Relaxed structures from a DFT study of these cases:
- C on O's site with added H near the interface of amorphous Al2O3 on amorphous In3GaZn2O8
- C on O's site near the interface of amorphous Al2O3 on amorphous In3GaZn2O8

They can include metastable forms and reference structures, such as a clean host or a free molecule. Learned potentials proposed many of the starting structures, and made any amorphous part.

A periodic cell (Al52CGa10HIn30O157Zn20, charge +2, net moment 1 μB), relaxed in r2SCAN:
271
Lattice="11 0 0 0 11 0 0 0 26.1985" pbc="T T T"
O 0.352 10.058 0.213
O 7.549 9.463 0.268
In 8.238 3.51 0.44
In 2.562 3.736 0.649
O 5.531 7.133 0.603
Zn 6.966 0.236 0.846
Zn 3.609 0.345 0.809
O 9.244 5.182 0.984
Ga 5.728 5.251 1.052
In 3.471 7.441 1.112
In 9.411 9.112 1.101
O 5.987 3.187 1.17
O 1.33 7.72 1.168
O 3.854 5.205 1.428
In 0.11 6.013 1.43
Zn 0.058 2.431 1.627
O 9.194 2.242 1.748
O 3.281 9.66 1.735
O 3.288 2.045 1.934
Zn 1.35 9.725 1.958
O 1.043 3.988 2.282
O 5.842 0.113 2.442
O 9.455 7.486 2.41
O 0.86 0.805 2.578
O 8.854 10.544 2.578
O 6.545 5.621 2.741
Zn 8.472 5.733 2.688
In 5.325 2.119 2.807
O 3.981 7.247 3.172
Zn 4.119 5.174 3.421
Ga 10.322 0.126 3.519
Ga 2.329 1.553 3.492
Zn 8.883 2.745 3.567
O 0.582 6.519 3.637
O 0.221 9.449 3.602
In 4.319 9.472 3.55
O 7.173 1.974 3.94
O 9.451 4.53 4.01
Ga 10.204 7.741 4.117
O 4.692 3.514 4.23
O 6.186 8.935 4.192
In 7.273 10.72 4.151
O 3.537 0.372 4.27
In 0.642 4.44 4.33
Zn 2.342 7.123 4.281
In 6.412 6.898 4.522
O 10.082 1.529 4.657
O 2.643 5.29 4.829
O 1.759 2.57 4.935
O 8.546 7.145 5.012
O 2.995 8.72 5.198
Zn 1.228 9.495 5.275
In 6.321 2.865 5.626
O 6.845 4.98 5.647
O 8.838 10.21 5.596
O 10.871 8.131 5.902
Zn 4.258 0.502 6.046
O 6.291 0.506 5.964
In 8.943 5.043 6.037
In 3.147 3.869 6.16
O 5.219 6.996 6.27
O 0.085 4.783 6.354
In 9.208 1.067 6.516
Zn 1.185 1.56 6.57
O 4.505 2.367 6.635
O 8.186 2.965 6.748
In 8.87 8.442 6.813
O 1.354 10.638 6.769
Zn 0.393 6.552 7.023
In 3.895 8.277 7.107
Zn 5.862 5.499 7.252
O 9.372 6.481 7.637
O 4.276 10.341 7.676
O 10.705 1.607 7.831
O 2.103 2.847 7.79
O 1.81 7.721 7.819
O 4.157 4.737 8.018
O 7.178 8.813 8.002
In 6.412 10.792 7.958
Ga 0.954 9.44 8.07
O 8.287 0.638 8.393
In 3.992 2.593 8.695
O 10.211 9.277 8.736
In 7.689 2.82 8.817
O 6.827 4.853 8.867
O 5.856 1.697 8.954
In 0.367 3.077 9.106
Zn 8.618 5.659 9.205
O 4.365 8.011 9.26
O 9.422 3.891 9.671
O 1.9 9.651 9.677
Zn 2.332 7.505 9.752
In 4.843 5.353 9.92
In 6.583 8.253 9.911
In 3.957 10.154 9.867
In 9.358 0.233 10.1
Ga 10.115 8.17 10.262
O 6.017 10.292 10.263
O 3.12 1.232 10.379
O 1.804 3.855 10.425
O 8.512 7.251 10.378
O 0.524 7.058 10.545
Zn 1.428 0.175 10.698
O 10.973 1.502 10.704
O 4.696 3.417 10.685
O 7.926 1.747 10.829
Zn 5.962 1.523 10.934
O 3.159 6.261 11.102
O 6.025 6.563 11.103
Ga 3.09 2.878 11.367
O 9.762 9.608 11.452
In 1.241 5.461 11.712
In 8.973 3.206 11.797
O 3.737 9.512 12.022
Zn 7.841 6.604 12.153
In 4.493 7.512 12.234
O 10.788 4.003 12.31
Ga 0.488 1.694 12.647
O 7.87 4.741 12.646
O 1.097 10.934 12.6
O 5.192 1.287 12.701
O 6.245 8.586 12.673
Zn 5.526 10.385 12.806
O 2.731 3.71 13.049
Ga 9.932 9.141 13.248
O 9.804 1.795 13.323
O 8.727 7.723 13.504
In 2.31 9.594 13.494
C 1.923 2.687 13.686
O 0.703 5.818 13.773
O 0.589 8.5 13.859
Al 10.809 4.34 14.03
O 3.581 7.02 13.992
Zn 3.916 5.043 14.145
H 2.59 1.985 14.188
Ga 5.724 2.181 14.208
O 5.546 4.04 14.153
Al 7.405 4.311 14.29
O 7.527 2.53 14.519
In 7.067 8.491 14.586
O 1.096 3.263 14.669
O 6.328 10.457 14.655
O 9.51 10.08 14.82
Al 0.663 7.098 14.924
O 9.396 4.56 15.01
In 9.056 1.192 15.181
O 7.231 5.732 15.414
O 2.91 9.267 15.474
Al 3.604 7.517 15.83
O 1.761 0.949 15.927
O 5.183 1.588 15.936
O 10.16 7.264 15.882
Al 8.931 5.979 16.003
O 5.561 7.662 15.97
O 4.029 5.684 16.106
O 1.883 6.749 16.102
Al 9.743 9 16.245
Al 6.126 0.092 16.26
Al 1.895 10.361 16.421
O 10.374 2.13 16.549
Al 1.229 2.537 16.467
O 2.942 3.391 16.463
Al 5.747 5.829 16.495
O 8.054 8.522 16.584
Al 2.352 5.089 16.726
O 7.798 0.424 16.772
Al 4.51 2.837 17.044
O 0.301 9.654 16.971
O 0.617 4.282 17.077
O 5.754 4.121 17.288
Al 9.817 3.583 17.399
O 5.477 9.86 17.359
Al 6.533 8.301 17.483
O 8.877 5.136 17.559
O 3.69 7.854 17.805
O 8.104 2.844 17.88
O 6.604 6.433 17.991
O 2.684 10.467 18.064
Al 7.286 4.379 18.158
Al 7.915 1.185 18.358
Al 4.104 9.45 18.366
O 4.181 1.953 18.542
O 1.407 2.36 18.549
O 2.488 5.322 18.469
Al 0.675 9.592 18.733
Al 2.582 1.091 18.993
Al 1.044 4.369 19.048
Al 2.657 6.985 18.95
O 6.479 0.586 19.201
O 10.284 3.463 19.197
O 1.289 8.037 19.196
O 6.798 8.572 19.243
O 9.36 0.827 19.346
O 10.064 9.086 19.338
Al 10.899 1.786 19.516
O 0 5.765 19.464
O 0.853 0.143 19.597
Al 7.179 6.834 19.702
O 7.501 4.711 19.891
Al 9.404 5.033 19.985
Al 10.601 7.43 19.964
Al 5.108 1.523 20.052
O 8.879 6.806 20.067
O 4.484 9.384 20.136
Al 6.354 9.989 20.335
Al 9.425 10.352 20.346
O 3.414 6.788 20.526
O 3.341 0.88 20.576
O 1.835 4.237 20.828
O 5.91 6.379 20.863
O 5.933 2.815 21.006
O 7.93 10.228 21.137
O 0.485 1.887 21.226
Al 6.125 4.625 21.336
Al 4.801 7.733 21.318
O 5.558 0.343 21.43
Al 0.948 0.179 21.569
O 9.817 4.626 21.648
Al 2.918 5.46 21.578
O 2.043 9.794 21.582
Al 3.778 10.408 21.597
O 0.091 7.437 21.665
O 10.386 10.421 21.793
O 6.135 8.775 21.949
Al 1.364 3.088 22.096
O 4.343 4.566 22.168
Al 6.508 1.65 22.368
Al 1.663 8.146 22.412
Al 0.076 5.749 22.549
O 3.615 8.302 22.585
O 8.17 2.265 22.717
O 1.87 6.279 22.742
Al 7.49 9.56 22.713
O 7.166 4.847 22.838
O 2.761 2.446 23.021
Al 8.793 4.074 22.994
O 0.617 4.041 23.328
O 1.034 0.465 23.446
O 3.961 10.912 23.363
Al 4.14 3.431 23.526
O 8.919 8.867 23.503
Al 10.376 9.952 23.48
O 6.978 0.068 23.601
O 5.575 2.401 23.709
O 9.796 5.862 23.802
Al 2.661 0.912 23.928
O 0.712 8.805 23.877
O 4.97 6.413 24.024
Al 6.515 5.743 24.246
Al 4.119 7.884 24.222
Al 8.572 1.532 24.31
Al 5.387 10.784 24.417
Al 9.204 7.345 24.463
O 9.827 0.305 24.588
O 9.327 3.342 24.616
O 5.368 9.067 24.827
O 7.51 7.086 24.873
Al 0.052 3.852 24.974
O 3.991 3.391 25.308
O 2.783 8.013 25.34
Al 0.528 0.6 25.378
O 2.338 0.638 25.595
Al 5.674 2.59 25.608
O 6.554 4.574 25.573
Al 0.995 8.394 25.642
O 7.457 1.773 25.681
O 10.236 7.766 25.817
O 5.173 0.769 25.87
O 0.431 2.328 25.866
Al 6.526 8.197 25.861
O 1.013 4.951 25.965

A periodic cell (Al52CGa10HIn30O157Zn20, charge +2, net moment 1 μB), relaxed in r2SCAN:
271
Lattice="11 0 0 0 11 0 0 0 26.1985" pbc="T T T"
O 0.308 10.062 0.223
O 7.549 9.475 0.27
In 8.236 3.473 0.469
In 2.579 3.77 0.652
O 5.569 7.183 0.65
Zn 6.884 0.214 0.815
Zn 3.562 0.362 0.75
Ga 5.762 5.293 1.046
O 9.258 5.121 1.067
In 3.486 7.477 1.091
In 9.403 9.112 1.106
O 5.997 3.17 1.174
O 1.33 7.726 1.152
O 3.884 5.238 1.416
In 0.111 6.02 1.406
Zn 0.072 2.443 1.632
O 3.281 9.694 1.732
O 9.214 2.231 1.807
O 3.313 2.044 1.91
Zn 1.347 9.709 1.942
O 1.081 3.989 2.282
O 9.483 7.465 2.4
O 5.869 0.109 2.479
O 0.875 0.808 2.6
O 8.9 10.499 2.673
In 5.352 2.123 2.832
O 6.562 5.622 2.771
Zn 8.5 5.705 2.75
O 3.997 7.294 3.164
Zn 4.17 5.219 3.396
Ga 2.365 1.552 3.464
In 4.371 9.523 3.523
Ga 10.378 0.107 3.58
O 0.615 6.501 3.645
O 0.262 9.422 3.602
Zn 8.979 2.678 3.65
O 7.218 1.962 3.952
O 9.554 4.483 4.108
Ga 10.227 7.725 4.105
O 4.732 3.555 4.237
In 7.344 10.723 4.222
O 3.608 0.429 4.286
In 0.721 4.452 4.348
Zn 2.381 7.163 4.287
O 6.204 8.97 4.258
In 6.436 6.922 4.533
O 10.14 1.463 4.79
O 2.669 5.329 4.835
O 1.818 2.603 4.897
O 8.558 7.112 4.993
O 3.051 8.769 5.226
Zn 1.262 9.453 5.275
In 6.474 2.798 5.687
O 6.88 4.914 5.695
O 8.875 10.192 5.719
O 10.903 8.069 5.868
Zn 4.377 0.507 6.049
In 3.342 3.868 6.041
O 6.396 0.508 6.058
In 8.959 5.009 6.07
O 5.245 6.994 6.275
Zn 1.303 1.577 6.518
O 4.644 2.378 6.647
O 0.173 4.721 6.597
In 9.437 0.934 6.748
O 1.022 10.67 6.696
O 8.364 2.889 6.814
In 8.871 8.415 6.864
Zn 0.404 6.606 7.054
In 3.988 8.348 7.138
Zn 5.872 5.489 7.257
O 9.343 6.432 7.593
O 2.228 2.933 7.654
O 4.282 10.43 7.704
O 1.87 7.75 7.818
O 10.959 1.721 8.029
O 4.179 4.778 8.033
O 7.131 8.815 8.026
Ga 0.921 9.405 8.04
In 6.461 10.839 8.094
O 8.411 0.628 8.636
In 0.419 3.722 8.571
O 10.223 8.964 8.59
In 4.056 2.629 8.672
In 7.78 2.819 8.854
O 6.826 4.819 8.883
O 5.922 1.758 9.032
Zn 8.502 5.781 9.185
O 4.288 8.128 9.295
Zn 1.083 0.904 9.546
O 9.5 4.084 9.582
O 1.724 10.047 9.559
Zn 2.352 7.421 9.713
In 4.888 5.357 9.939
In 3.795 10.272 9.929
In 6.554 8.304 9.959
O 2.927 1.424 10.218
Ga 10.171 8.135 10.27
O 5.961 10.31 10.29
O 1.469 3.972 10.427
O 8.513 7.275 10.402
In 9.021 0.297 10.649
O 0.604 7.034 10.617
O 4.576 3.445 10.68
O 10.751 1.46 10.822
Zn 5.896 1.905 11.044
O 7.875 2.09 10.975
O 3.231 6.275 11.057
O 6.048 6.581 11.11
Ga 2.862 3.009 11.299
O 9.805 9.536 11.415
In 9.149 3.609 11.61
In 1.433 5.505 11.93
O 3.666 9.601 11.992
Zn 7.859 6.707 12.226
In 4.497 7.53 12.236
Ga 0.163 1.472 12.613
O 5.288 1.248 12.72
O 6.236 8.589 12.7
Zn 5.541 10.371 12.711
O 8.037 4.86 12.783
O 2.695 3.937 12.871
O 10.554 3.229 12.995
O 9.764 0.383 13.227
Ga 9.892 9.383 13.349
O 8.746 7.848 13.495
In 2.393 9.375 13.606
H 2.648 1.563 13.796
O 0.512 5.575 13.816
O 0.522 8.461 13.756
O 3.329 7.442 13.876
C 1.586 1.361 13.972
O 5.763 3.801 14.21
Ga 6.01 1.948 14.251
Zn 3.916 4.267 14.289
O 7.819 2.354 14.449
Al 7.609 4.192 14.393
O 1.45 0.064 14.562
Al 10.988 4.009 14.574
In 7.163 8.564 14.63
O 6.368 10.5 14.675
O 1.044 2.363 14.792
Al 0.601 7.022 14.823
O 9.305 9.81 15.141
In 9.151 0.922 15.275
O 9.346 4.351 15.377
O 7.247 5.658 15.432
O 3.083 9.324 15.628
Al 3.602 7.56 15.74
O 4.035 5.7 15.772
O 10.236 7.142 15.935
O 5.601 7.642 15.905
O 5.275 1.533 15.962
O 1.897 6.806 15.977
O 3.062 3.438 16.224
Al 8.812 6.116 16.204
Al 6.12 0.014 16.333
O 0.711 4.283 16.311
Al 1.912 10.448 16.309
Al 5.705 5.803 16.379
Al 2.364 5.133 16.516
Al 9.813 8.809 16.486
Al 1.292 2.545 16.597
O 10.361 2.031 16.717
O 8.129 8.066 16.722
O 7.787 0.323 16.858
O 2.141 1.055 16.911
O 0.374 9.647 16.917
Al 4.533 2.802 16.979
Al 9.547 3.552 17.226
O 5.659 4.153 17.234
O 5.486 9.751 17.381
Al 6.5 8.169 17.502
O 8.805 5.177 17.72
O 7.92 2.866 17.814
O 3.775 7.665 17.792
O 6.485 6.349 18.014
Al 7.139 4.443 18.182
O 2.618 10.174 18.208
O 2.356 5.262 18.293
Al 4.086 9.292 18.345
Al 7.84 1.209 18.37
O 4.173 2.012 18.494
O 1.402 2.634 18.598
Al 2.532 1.085 18.726
Al 0.856 9.6 18.662
Al 2.631 6.891 18.894
O 10.206 3.516 19.027
O 6.4 0.582 19.177
Al 1.086 4.358 19.217
O 1.281 7.968 19.151
O 6.768 8.518 19.248
O 10.115 9.108 19.188
O 9.287 0.888 19.344
O 0.809 0.247 19.447
Al 10.837 1.855 19.399
O 0.021 5.752 19.463
Al 7.151 6.798 19.731
Al 9.372 5.041 19.85
O 7.42 4.729 19.918
Al 10.611 7.444 19.898
Al 5.027 1.541 20.009
O 8.876 6.82 19.995
O 4.479 9.33 20.133
Al 9.418 10.347 20.227
Al 6.322 9.978 20.299
O 3.269 0.884 20.433
O 3.389 6.722 20.481
O 1.853 4.266 20.888
O 5.879 6.391 20.912
O 5.864 2.823 21
O 0.437 1.938 21.139
O 7.925 10.206 21.056
Al 4.768 7.758 21.279
Al 0.942 0.219 21.394
O 5.5 0.353 21.391
Al 6.088 4.631 21.358
O 2.023 9.804 21.495
Al 3.743 10.463 21.485
O 9.778 4.639 21.562
Al 2.913 5.495 21.648
O 0.066 7.466 21.613
O 10.396 10.421 21.664
O 6.111 8.793 21.957
Al 1.324 3.069 22.093
O 4.322 4.582 22.234
Al 6.475 1.657 22.331
Al 1.631 8.159 22.372
Al 0.022 5.765 22.477
O 3.562 8.228 22.563
O 8.138 2.288 22.691
Al 7.501 9.575 22.655
O 1.8 6.292 22.752
O 7.137 4.847 22.851
O 2.724 2.426 23.02
Al 8.786 4.106 22.954
O 0.97 0.456 23.344
O 0.55 4.028 23.302
O 3.915 10.883 23.297
Al 10.417 10.028 23.377
O 6.96 0.079 23.547
Al 4.111 3.397 23.536
O 8.945 8.919 23.451
O 5.548 2.371 23.708
O 9.743 5.888 23.729
O 0.705 8.836 23.847
Al 2.591 0.852 23.856
O 4.955 6.419 24.127
Al 4.098 7.896 24.203
Al 8.545 1.554 24.277
Al 6.514 5.758 24.256
Al 5.356 10.792 24.346
Al 9.206 7.393 24.403
O 9.81 0.33 24.544
O 9.295 3.361 24.608
O 7.512 7.127 24.838
O 5.342 9.088 24.816
Al 0.031 3.833 24.96
O 3.99 3.382 25.32
O 2.77 8.047 25.335
Al 0.47 0.598 25.377
O 2.283 0.592 25.53
Al 5.664 2.571 25.61
O 6.582 4.609 25.608
Al 0.975 8.405 25.612
O 7.444 1.765 25.674
O 5.153 0.747 25.84
O 10.229 7.755 25.793
Al 6.519 8.221 25.83
O 0.397 2.316 25.868
O 0.998 4.934 25.951

A periodic cell (Al52CGa10HIn30O157Zn20, charge +1), relaxed in r2SCAN:
271
Lattice="11 0 0 0 11 0 0 0 26.1985" pbc="T T T"
O 0.334 10.056 0.215
O 7.525 9.45 0.273
In 8.246 3.49 0.382
In 2.549 3.678 0.67
O 5.526 7.136 0.653
Zn 6.912 0.223 0.783
Zn 3.593 0.29 0.769
O 9.262 5.125 1.024
Ga 5.72 5.238 1.054
In 3.445 7.406 1.112
In 9.391 9.082 1.093
O 5.956 3.164 1.15
O 1.298 7.701 1.175
O 3.844 5.162 1.446
In 0.115 5.974 1.446
Zn 0.041 2.336 1.645
O 9.165 2.206 1.706
O 3.272 9.629 1.75
O 3.289 1.97 1.95
Zn 1.332 9.71 1.954
O 1.052 3.877 2.324
O 5.851 0.088 2.422
O 9.466 7.439 2.406
O 0.856 0.726 2.627
O 8.879 10.488 2.59
O 6.558 5.574 2.745
Zn 8.487 5.673 2.709
In 5.334 2.091 2.79
O 3.936 7.189 3.178
Zn 4.087 5.113 3.442
Ga 2.339 1.476 3.514
Zn 8.881 2.703 3.519
Ga 10.316 0.019 3.605
O 0.249 9.363 3.635
In 4.29 9.393 3.571
O 0.582 6.413 3.654
O 7.175 1.94 3.933
O 9.477 4.466 4.059
Ga 10.224 7.671 4.105
In 7.277 10.663 4.101
O 4.691 3.46 4.244
O 6.179 8.88 4.167
O 3.531 0.284 4.316
Zn 2.33 7.031 4.315
In 0.656 4.326 4.378
In 6.439 6.846 4.507
O 10.074 1.517 4.617
O 2.628 5.198 4.894
O 1.799 2.482 4.985
O 8.566 7.093 5.006
O 2.986 8.622 5.242
Zn 1.233 9.411 5.322
O 8.934 10.16 5.498
In 6.347 2.83 5.619
O 6.872 4.933 5.634
O 6.351 0.413 5.94
O 10.904 8.01 5.903
Zn 4.319 0.428 6.064
In 8.948 4.974 6.069
In 3.186 3.775 6.229
O 5.184 6.878 6.188
In 9.204 1.042 6.467
O 0.123 4.646 6.471
Zn 1.265 1.446 6.625
O 4.594 2.291 6.669
O 8.168 2.927 6.779
In 8.94 8.4 6.79
O 1.262 10.535 6.817
Zn 0.39 6.468 7.044
In 3.937 8.159 7.117
Zn 5.885 5.458 7.249
O 9.394 6.411 7.635
O 4.329 10.208 7.644
O 10.693 1.752 7.685
O 2.229 2.652 7.881
O 1.828 7.648 7.897
O 7.219 8.674 7.906
In 6.478 10.671 7.918
O 4.191 4.692 8.006
Ga 1.026 9.37 8.196
O 8.395 0.449 8.322
In 4.165 2.549 8.754
In 0.327 3.369 8.807
O 10.263 9.187 8.799
In 7.749 2.798 8.87
O 6.833 4.886 8.868
O 6.041 1.598 8.967
O 4.545 7.825 9.182
Zn 8.655 5.635 9.253
Zn 1.996 6.681 9.58
O 9.38 3.874 9.676
O 1.849 9.953 9.71
O 1.395 4.803 9.775
In 6.672 8.079 9.833
In 9.684 0.194 9.926
In 3.932 9.86 9.853
In 4.848 5.357 9.96
O 6.06 10.085 10.132
Zn 1.68 0.811 10.21
O 3.565 1.011 10.248
O 0.087 1.661 10.426
O 8.588 7.227 10.409
Ga 10.201 8.165 10.418
O 4.675 3.423 10.62
Zn 6.456 0.875 10.803
O 8.219 1.562 10.773
O 0.607 7.187 10.919
O 3.24 6.243 11.124
O 6.091 6.523 11.184
O 9.866 9.673 11.491
Ga 3.99 2.152 11.722
In 9.3 2.949 11.827
In 1.376 5.332 11.874
O 3.711 9.572 12.015
Zn 7.927 6.416 12.16
In 4.504 7.459 12.293
O 5.499 1.241 12.525
O 10.912 3.959 12.454
O 8.01 4.54 12.554
O 6.18 8.608 12.757
Zn 5.344 10.312 12.947
C 2.676 2.538 13.043
O 2.654 3.985 13.083
O 10.089 1.423 13.268
Ga 9.879 9.107 13.262
Ga 0.923 1.671 13.499
O 8.682 7.68 13.455
In 2.363 9.37 13.587
O 0.519 8.463 13.832
H 3.085 2.176 14.004
O 0.801 5.747 14.003
O 3.37 7.49 13.98
O 5.653 3.864 14.103
Ga 5.96 2.023 14.212
Al 7.524 4.251 14.23
Al 10.898 4.282 14.184
O 1.442 0.078 14.384
O 7.734 2.446 14.439
Zn 3.875 4.566 14.409
In 7.124 8.592 14.598
O 6.278 10.593 14.661
O 9.343 10.004 14.816
O 0.712 2.921 14.883
O 9.36 4.565 14.99
Al 0.646 7.134 14.99
In 9.221 1.156 15.213
O 7.207 5.737 15.313
O 3.008 9.404 15.653
Al 3.594 7.672 15.842
O 5.211 1.643 15.908
O 4.019 5.815 15.913
O 10.115 7.296 15.901
O 5.58 7.744 15.932
Al 8.893 5.998 15.957
Al 1.793 10.599 16.135
O 1.871 6.917 16.208
Al 6.114 0.139 16.323
O 2.953 3.578 16.283
Al 9.714 9.028 16.304
Al 5.736 5.923 16.399
Al 1.153 2.683 16.597
O 8.013 8.566 16.614
Al 2.307 5.232 16.704
O 7.804 0.471 16.77
O 2.025 1.174 16.835
O 10.324 2.071 16.829
O 0.267 9.796 16.858
Al 4.487 2.928 16.951
O 0.576 4.383 17.084
O 5.695 4.233 17.2
O 5.445 9.903 17.383
Al 9.715 3.621 17.462
O 8.821 5.195 17.527
Al 6.482 8.336 17.489
O 7.98 2.932 17.875
O 3.814 7.8 17.852
O 6.58 6.468 17.958
Al 7.204 4.501 18.13
O 2.569 10.306 18.201
Al 7.888 1.264 18.347
O 4.17 2.07 18.434
Al 4.05 9.45 18.355
O 2.506 5.351 18.452
Al 0.81 9.679 18.611
Al 2.506 1.156 18.69
O 1.385 2.616 18.748
Al 2.665 7.015 18.945
Al 1.054 4.428 19.092
O 1.284 8.06 19.13
O 6.429 0.648 19.153
O 10.16 3.547 19.23
O 6.769 8.606 19.241
O 10.11 9.151 19.213
O 9.284 0.925 19.383
O 0.758 0.251 19.535
Al 10.844 1.887 19.523
O 10.988 5.814 19.459
Al 7.164 6.877 19.698
O 7.45 4.823 19.878
Al 10.626 7.506 19.899
Al 5.038 1.611 19.953
Al 9.386 5.109 19.988
O 8.876 6.884 20.048
O 4.485 9.421 20.145
Al 6.335 10.057 20.292
Al 9.439 10.384 20.252
O 3.313 0.948 20.387
O 3.369 6.841 20.549
O 5.872 2.905 20.95
O 1.791 4.344 20.892
O 5.875 6.461 20.876
O 7.933 10.242 21.067
O 0.413 1.935 21.259
Al 6.085 4.706 21.326
Al 4.765 7.829 21.302
O 5.532 0.438 21.381
Al 0.918 0.221 21.453
O 2.056 9.867 21.548
Al 3.756 10.56 21.471
Al 2.89 5.539 21.636
O 0.114 7.484 21.617
O 9.79 4.681 21.652
O 10.382 10.419 21.724
O 6.104 8.851 21.977
Al 1.332 3.127 22.091
O 4.311 4.622 22.207
Al 6.455 1.753 22.286
Al 1.665 8.187 22.393
Al 0.061 5.795 22.537
O 3.573 8.271 22.611
O 8.125 2.305 22.69
Al 7.516 9.595 22.652
O 7.138 4.879 22.835
O 1.831 6.327 22.806
O 2.727 2.439 23.004
Al 8.777 4.104 22.991
O 0.598 4.064 23.346
O 3.948 10.937 23.288
O 0.98 0.445 23.433
Al 10.405 9.995 23.421
Al 4.095 3.441 23.522
O 8.929 8.9 23.464
O 6.999 0.09 23.584
O 5.546 2.428 23.682
O 9.775 5.908 23.788
Al 2.617 0.882 23.882
O 0.708 8.824 23.869
O 4.94 6.407 24.136
Al 8.47 1.454 24.241
Al 4.08 7.881 24.233
Al 6.5 5.756 24.256
Al 5.37 10.777 24.343
Al 9.182 7.391 24.432
O 9.789 0.305 24.563
O 9.308 3.359 24.606
O 5.321 9.08 24.838
O 7.492 7.113 24.864
Al 0.04 3.829 24.98
O 3.964 3.376 25.309
Al 0.496 0.588 25.352
O 2.756 8.018 25.368
O 2.321 0.611 25.561
O 7.417 1.768 25.649
Al 5.643 2.572 25.587
O 6.564 4.589 25.59
Al 0.967 8.396 25.633
O 5.148 0.747 25.822
O 10.211 7.774 25.804
O 0.419 2.304 25.877
Al 6.484 8.197 25.856
O 1.006 4.909 26.003
